Relaxed structures from a DFT study of Pd at the Σ3 (112)[1-10] symmetric tilt grain boundary in fcc Rh

They can include metastable forms and reference structures, such as a clean host or a free molecule. Learned potentials proposed many of the starting structures, and made any amorphous part.

A slab (1 Pd and 128 Rh atoms), relaxed in r2SCAN with the first 24 atoms held:
129
Lattice="5.3749 6.5829 0 -5.3749 6.5829 0 0 0 36.99" pbc="T T F"
Rh -4.706 7.118 16.522
Rh -2.018 7.118 16.522
Rh 0.669 7.118 16.522
Rh 3.356 7.118 16.522
Rh -0.675 2.756 17.149
Rh 2.013 2.756 17.149
Rh -0.675 9.339 17.149
Rh 2.013 9.339 17.149
Rh -2.019 4.884 17.958
Rh 0.669 4.884 17.958
Rh 3.357 4.884 17.958
Rh 0.669 11.467 17.958
Rh 0.669 1.593 19.028
Rh -2.018 8.175 19.028
Rh 0.669 8.175 19.028
Rh 3.356 8.175 19.028
Rh -3.362 6.047 19.837
Rh -0.675 6.047 19.837
Rh 2.013 6.048 19.837
Rh 4.7 6.047 19.837
Rh -2.019 3.826 20.464
Rh 0.669 3.826 20.464
Rh -2.018 10.409 20.464
Rh 0.669 10.409 20.464
Pd -2.02 9.401 5.667
Rh -3.36 4.995 6.488
Rh -0.678 4.996 6.488
Rh 2.008 4.998 6.475
Rh -0.672 11.579 6.476
Rh -4.715 7.129 7.196
Rh -2.02 7.133 7.182
Rh 0.673 7.13 7.196
Rh 3.355 7.143 7.203
Rh -0.686 2.732 7.863
Rh 1.983 2.734 7.891
Rh -0.647 9.316 7.891
Rh 2.022 9.315 7.863
Rh -2.019 4.944 8.71
Rh 0.663 4.945 8.711
Rh 3.355 4.944 8.716
Rh 0.673 11.528 8.712
Rh -3.365 7.16 9.502
Rh -0.674 7.16 9.502
Rh 2.013 7.158 9.499
Rh 4.697 7.158 9.499
Rh -2.019 2.75 10.229
Rh 0.672 2.763 10.208
Rh -2.019 9.34 10.23
Rh 0.666 9.346 10.209
Rh -3.361 4.938 11.011
Rh -0.676 4.937 11.011
Rh 2.013 4.943 11.009
Rh -0.675 11.526 11.009
Rh -4.708 7.136 11.803
Rh -2.019 7.131 11.805
Rh 0.671 7.136 11.804
Rh 3.356 7.134 11.807
Rh 2.009 2.756 12.541
Rh -0.67 9.339 12.541
Rh -0.68 2.755 12.552
Rh 2.019 9.338 12.552
Rh -2.019 4.952 13.345
Rh 0.668 4.951 13.345
Rh 3.356 4.952 13.345
Rh 0.669 11.534 13.345
Rh -3.362 7.138 14.146
Rh -0.675 7.138 14.146
Rh 2.011 7.139 14.146
Rh 4.701 7.139 14.146
Rh 0.671 2.741 14.849
Rh -2.019 9.324 14.847
Rh 0.666 9.324 14.849
Rh -2.019 2.742 14.857
Rh -3.363 4.951 15.679
Rh -0.674 4.951 15.68
Rh 2.013 4.951 15.677
Rh -0.675 11.534 15.677
Rh -0.675 1.659 21.308
Rh -3.362 8.242 21.307
Rh -0.674 8.242 21.308
Rh 2.013 8.242 21.308
Rh -4.706 6.033 22.138
Rh -2.019 6.033 22.138
Rh 0.669 6.033 22.138
Rh 3.356 6.033 22.138
Rh -0.675 3.848 22.838
Rh 2.013 3.848 22.838
Rh -0.675 10.431 22.838
Rh 2.012 10.431 22.838
Rh 0.669 1.661 23.638
Rh -2.019 8.244 23.638
Rh 0.669 8.244 23.639
Rh 3.356 8.244 23.638
Rh -3.362 6.048 24.444
Rh -0.675 6.048 24.444
Rh 2.013 6.048 24.444
Rh 4.7 6.048 24.444
Rh -2.019 3.842 25.179
Rh 0.669 3.842 25.179
Rh -2.019 10.425 25.179
Rh 0.669 10.425 25.179
Rh -0.675 1.65 25.975
Rh -3.362 8.233 25.975
Rh -0.675 8.232 25.975
Rh 2.013 8.233 25.975
Rh -4.706 6.051 26.767
Rh -2.019 6.051 26.767
Rh 0.669 6.051 26.767
Rh 3.356 6.051 26.767
Rh -0.676 3.87 27.478
Rh 2.011 3.87 27.478
Rh -0.676 10.453 27.478
Rh 2.011 10.453 27.478
Rh 0.668 1.647 28.273
Rh -2.019 8.23 28.273
Rh 0.668 8.23 28.273
Rh 3.356 8.23 28.273
Rh -3.363 6.026 29.127
Rh -0.676 6.026 29.127
Rh 2.011 6.026 29.127
Rh 4.699 6.026 29.127
Rh -2.021 3.852 29.772
Rh 0.667 3.852 29.772
Rh -2.021 10.434 29.772
Rh 0.667 10.435 29.772
Rh -0.675 1.71 30.491
Rh -3.363 8.293 30.491
Rh -0.675 8.293 30.491
Rh 2.012 8.293 30.491

A slab (1 Pd and 127 Rh atoms), relaxed in r2SCAN with the first 24 atoms held:
128
Lattice="5.3749 6.5829 0 -5.3749 6.5829 0 0 0 36.99" pbc="T T F"
Rh -4.706 7.118 16.522
Rh -2.018 7.118 16.522
Rh 0.669 7.118 16.522
Rh 3.356 7.118 16.522
Rh -0.675 2.756 17.149
Rh 2.013 2.756 17.149
Rh -0.675 9.339 17.149
Rh 2.013 9.339 17.149
Rh -2.019 4.884 17.958
Rh 0.669 4.884 17.958
Rh 3.357 4.884 17.958
Rh 0.669 11.467 17.958
Rh 0.669 1.593 19.028
Rh -2.018 8.175 19.028
Rh 0.669 8.175 19.028
Rh 3.356 8.175 19.028
Rh -3.362 6.047 19.837
Rh -0.675 6.047 19.837
Rh 2.013 6.048 19.837
Rh 4.7 6.047 19.837
Rh -2.019 3.826 20.464
Rh 0.669 3.826 20.464
Rh -2.018 10.409 20.464
Rh 0.669 10.409 20.464
Rh -3.363 5.004 6.496
Rh -0.675 5.004 6.496
Rh 2.012 5.004 6.496
Rh -0.675 11.587 6.496
Rh -4.708 7.146 7.215
Rh -2.02 7.146 7.215
Rh 0.667 7.146 7.215
Rh 3.355 7.146 7.215
Rh -0.676 2.737 7.86
Rh 2.012 2.737 7.86
Rh -0.676 9.32 7.86
Rh 2.012 9.32 7.86
Rh -2.019 4.942 8.713
Rh 0.668 4.941 8.713
Rh 3.356 4.941 8.713
Rh 0.668 11.524 8.713
Rh -3.363 7.164 9.509
Rh -0.676 7.164 9.509
Rh 2.011 7.164 9.509
Rh 4.699 7.164 9.509
Rh -2.018 2.763 10.22
Rh 0.669 2.763 10.22
Rh -2.018 9.345 10.22
Rh 0.669 9.345 10.22
Rh -3.362 4.943 11.011
Rh -0.674 4.944 11.011
Rh 2.013 4.944 11.011
Rh -0.675 11.526 11.011
Rh -4.706 7.135 11.808
Rh -2.018 7.136 11.807
Rh 0.669 7.136 11.807
Rh 3.357 7.136 11.808
Rh -0.674 2.758 12.543
Rh 2.013 2.758 12.543
Rh -0.674 9.341 12.543
Rh 2.013 9.341 12.543
Rh -2.019 4.954 13.348
Rh 0.669 4.954 13.348
Rh 3.356 4.954 13.348
Rh 0.669 11.537 13.348
Rh -3.362 7.141 14.148
Rh -0.675 7.141 14.148
Rh 2.013 7.141 14.148
Rh 4.7 7.141 14.149
Rh -2.018 2.743 14.849
Rh 0.669 2.743 14.849
Rh -2.018 9.325 14.848
Rh 0.669 9.325 14.849
Rh -3.362 4.951 15.678
Rh -0.675 4.951 15.678
Rh 2.013 4.951 15.678
Rh -0.675 11.534 15.678
Rh -0.675 1.657 21.308
Rh -3.362 8.241 21.307
Rh -0.675 8.239 21.308
Rh 2.012 8.242 21.307
Rh -4.707 6.031 22.137
Rh -2.02 6.032 22.142
Rh 0.67 6.032 22.142
Rh 3.357 6.031 22.137
Rh -0.675 3.845 22.837
Rh 2.012 3.846 22.837
Rh -0.675 10.43 22.838
Rh 2.012 10.428 22.837
Rh 0.668 1.658 23.638
Rh -2.019 8.243 23.637
Rh 0.668 8.243 23.637
Rh 3.356 8.241 23.638
Rh -3.362 6.046 24.441
Rh -0.675 6.05 24.447
Rh 2.012 6.046 24.441
Rh 4.7 6.046 24.446
Rh -2.018 3.839 25.176
Rh 0.667 3.839 25.177
Rh -2.019 10.424 25.178
Rh 0.668 10.424 25.178
Rh -0.675 1.644 25.98
Rh -3.364 8.23 25.974
Rh -0.675 8.235 25.978
Rh 2.013 8.23 25.974
Rh -4.704 6.047 26.764
Rh -2.02 6.049 26.763
Rh 0.67 6.049 26.763
Rh 3.353 6.047 26.764
Rh -0.677 3.867 27.474
Rh 2.014 3.869 27.477
Rh -0.677 10.449 27.479
Rh 2.007 10.452 27.477
Rh 0.668 1.651 28.271
Rh -2.021 8.224 28.271
Rh 0.668 8.223 28.271
Rh 3.354 8.235 28.271
Rh -3.342 6.018 29.122
Rh -0.676 6.021 29.123
Rh 1.989 6.018 29.122
Pd 4.698 6.027 29.237
Rh -2.022 3.859 29.774
Rh 0.667 3.858 29.774
Rh -2.042 10.395 29.783
Rh 0.687 10.395 29.783
Rh -0.676 1.772 30.506
Rh -3.378 8.284 30.487
Rh -0.676 8.277 30.491
Rh 2.026 8.284 30.486
